Calculated properties

[r2SCAN] V-Pd compound VPd5 in No. 65, under biaxial strain of -2.4% in the (100) plane, other dimensions fixed: density of states N(E) averaged over approximately EF ± 0.2 eV = 0.947 states/eV per atom, spin polarization near EF = 45.70 %, largest local magnetic moment (spin contribution) = 1.413 μB, energy difference ΔE with respect to the unstrained lattice = 22.46 meV per atom, mean in-plane stress (negative in compression) = -10.89 GPa
[rev-vdW-DF2] S4Se2Ti3 in No. 156: density of states N(E) averaged over approximately EF ± 0.2 eV = 0.436 states/eV per atom
[HSE06] Rh-Au compound Rh2Au in No. 164: density of states N(E) averaged over approximately EF ± 0.2 eV = 0.713 states/eV per atom, mean Fermi speed = 5.782 10⁵ m/s
[r2SCAN] Mn2Ir in C2/m, at 3 GPa: density of states N(E) averaged over approximately EF ± 0.2 eV = 0.950 states/eV per atom
[HSE12s] Ba-Pd-Li-Ga compound Ba2PdLi3Ga4 in No. 115: density of states N(E) averaged over approximately EF ± 0.2 eV = 0.527 states/eV per atom
[LDA] Cs2RbRhO6 (cesium rubidium rhodium oxide) in No. 225, biaxial ε∥ = +1%, (001) plane (remark: doubtful: the average over energy may be far from the value at the Fermi level itself, and can even change the other way): density of states N(E) averaged over approximately EF ± 0.2 eV = 1.584 states/eV per atom
[vdW-DF3-opt1] Zn2InSb2 (zinc indium antimonide) in No. 139, biaxial ε∥ = -1.2%, (110) plane: density of states N(E) averaged over approximately EF ± 0.2 eV = 0.352 states/eV per atom, energy difference ΔE with respect to the unstrained lattice = 0.907 meV per atom, mean in-plane stress (negative in compression) = -0.465 GPa
[PBEsol] Mn-Pd compound MnPd7 in No. 65: density of states N(E) averaged over approximately EF ± 0.2 eV = 1.546 states/eV per atom, spin polarization near EF = 9.10 %, largest local magnetic moment (spin contribution) = 3.811 μB, magnetocrystalline anisotropy energy E_MCA (positive favors an easy axis) = -0.007 meV per atom, magnetocrystalline anisotropy energy density (positive for an easy axis) = -0.075 MJ/m³, μ_orb of the most magnetic element = 0.014 μB
[r2SCAN] niobium in No. 166: density of states N(E) averaged over approximately EF ± 0.2 eV = 1.288 states/eV per atom, mean Fermi speed = 4.501 10⁵ m/s
[r²SCAN-L] Ag-Cu-Zn compound AgCu3Zn4 in No. 123, uniaxially strained by -0.75% along [001]: density of states N(E) averaged over approximately EF ± 0.2 eV = 0.241 states/eV per atom
[LDA] ZnAl2C (zinc aluminum carbide) in No. 166: density of states N(E) averaged over approximately EF ± 0.2 eV = 0.253 states/eV per atom, mean Fermi speed = 5.765 10⁵ m/s
[WC] B2 MnPd in Pm-3m, -3% biaxial strain in the (111) plane (remark: not the ground state): density of states N(E) averaged over approximately EF ± 0.2 eV = 0.609 states/eV per atom, spin polarization near EF = -56.16 %, largest local magnetic moment (spin contribution) = 3.727 μB, energy difference ΔE with respect to the unstrained lattice = 27.57 meV per atom, mean in-plane stress (negative in compression) = -10.23 GPa; vs experimental value: unstrained MnPd (CuAuI type, P4/mmm): ordered moment = 4.4 μB (for Mn, 298 K, neutron diffraction)
[HSE06] Hf3AuN (hafnium gold nitride) in No. 221, biaxial ε∥ = +2%, (110) plane: density of states N(E) averaged over approximately EF ± 0.2 eV = 0.372 states/eV per atom
[r²SCAN-L] Ti-Nb-Ir compound Ti5Nb4Ir in No. 123: density of states N(E) averaged over approximately EF ± 0.2 eV = 1.570 states/eV per atom
[PBEsol] GeHf3N in No. 63, biaxial ε∥ = -1.6%, (100) plane: density of states N(E) averaged over approximately EF ± 0.2 eV = 0.389 states/eV per atom, energy difference ΔE with respect to the unstrained lattice = 7.209 meV per atom, mean in-plane stress (negative in compression) = -4.584 GPa
[PBEsol] Bi2FeAlO6 (bismuth iron aluminum oxide) in No. 123: density of states N(E) averaged over approximately EF ± 0.2 eV = 0.355 states/eV per atom, spin polarization near EF = -75.92 %, largest local magnetic moment (spin contribution) = 1.145 μB